We ran r²SCAN on Ca2IrZn7 [P-4m2] (remark: metallic, and in good metals electrons carry most of the heat) and found that its Pugh's ductility index (B/G) is 3.05, its P-wave velocity V_P is 3.99 km/s, its speed of sound (transverse waves) is 1.91 km/s, its Debye sound velocity v_D is 2.14 km/s, its θ_Debye is 244 K and its glass limit of κ_lat is 0.63 W m-1 K-1.
We ran r²SCAN on CaGaP [Pnma] and found that its C_abs/V of a small sphere in water (400–700 nm) is 7.8 μm²/μm³ and its C_abs/V of a small sphere in water (700–1350 nm) is 4.6 μm²/μm³.